Calculated properties

HSE06 on r2SCAN geometries predicts that an O atom (bonded to 4 In at 2.11 to 2.27 Å) (the higher in coupling of 2 such) in amorphous In-Ga-Zn-O (In:Ga:Zn = 10:1:1) (defect-free, quenched sample 5) (remark: such values missed their lab check; a learned potential made the glass; the sign means little, as η is near 1) has a quadrupole coupling C_Q of ¹⁷O of 3.21 MHz.

DFT-HSE06 predicts that interstitial oxygen near the interface between GeO2 and Ge(001) (7.6 Å into the Ge from interface 1, bonded to 2 Ge at charge 0) (remark: one site in one model) has a net spin moment (charge state 0) of 0.00 μB, a length of the O atom's shortest bond, to Ge (charge state 0) of 1.763 Å and an intrinsic atomic orbital (IAO) charge of the O atom (charge state 0) of -0.83 e.

DFT-HSE06 predicts that a pair made of a sulfur-for-oxygen substitution and a tantalum-for-hafnium substitution in monoclinic hafnium dioxide [P21/c, #14] (charge -1, spin 1, on the O site with 3 Hf at a mean 2.08 Å, about C1 symmetry, nucleus: O with 3 Hf at 2.12 to 2.24 Å and 1 Ta at 2.24 Å, 2.24 Å from the atom with the most spin) has an isotropic ¹⁷O hyperfine coupling a of 1.30 MHz, an axial ¹⁷O hyperfine coupling b (A∥ = a + 2b) of -1.94 MHz, a quadrupole coupling eQVzz/h of ¹⁷O of -1.66 MHz, a field-gradient asymmetry η of 0.14, a net spin on the atom (in its Voronoi cell) of 0.069 electrons and a net p spin on the atom (in its PAW sphere) of 0.012 electrons.

B2GP-PLYP-D3(BJ)//ωB97X-D3(BJ) predicts that electron-impact dissociative ionization of gaseous Mn(OH)(hfac) to neutral Mn(OH) and a rearranged hfac⁺ cation, with 2 electrons leaving (hfac: hexafluoroacetylacetonato) (remark: not checked against measurements) has a thermochemical threshold energy at 0 K of 14.85 eV.

DFT-HSE06 gives a pair made of a gallium antisite on the arsenic site and a nitrogen-for-arsenic substitution in gallium(III) arsenide (charge 0, spin 1, about Cs symmetry, nucleus: Ga with 4 Ga at 2.44 to 2.59 Å, part of the defect and with the most spin) (remark: the ground state is unsure) a net spin on the atom (in its Voronoi cell) of 0.520 electrons, a net s spin on the atom (in its PAW sphere) of -0.002 electrons, a net p spin on the atom (in its PAW sphere) of 0.421 electrons and a net d spin on the atom (in its PAW sphere) of 0.024 electrons.

DFT-r2SCAN gives an O atom (bonded to 3 In and 1 Ga; 3.27 Å from the defect) at an O vacancy (charge +2; the missing O was bonded to 1 In and 2 Ga; nearest metals In at 2.4 Å, Ga at 2.5 Å, Ga at 2.6 Å, Ga at 2.8 Å and Ga at 3.2 Å) in amorphous In-Ga oxide (In:Ga = 1:2) (remark: such values missed their lab check; a learned potential made the glass; includes a lasting rearrangement of the glass) a quadrupole coupling C_Q of ¹⁷O of -1.27 MHz and a field-gradient asymmetry η of 0.24.

harmonic transition-state theory on rev-vdW-DF2 gives Si2H6(ads) → SiH3SiH2(ads) + H(ads) on Si-terminated CoSi2(111) at a Cp precoverage of 2.7 nm⁻² (1.49 nm² cell) (remark: this method missed its lab check on clean surfaces' barriers; the layer rearranges into a higher form than its reference, and a lower one may exist; the barrier may be far too high, as the path may not begin at the reactant's lowest pose; the search may have missed a lower arrangement of the layer; DFT didn't follow the whole path) a log10 of the backward rate constant in s⁻¹ (300 °C, per site at unit coverages) of 2.0.

DD-PBE0 on HSE06 geometries gives a pair made of a carbon-for-silicon substitution and a hafnium-for-silicon substitution in β-silicon nitride (charge -3, spin 1/2, about C1 symmetry, nucleus: Si with 4 N at 1.69 to 1.75 Å, 4.06 Å from the atom with the most spin) a net spin on the atom (in its Voronoi cell) of 0.007 electrons.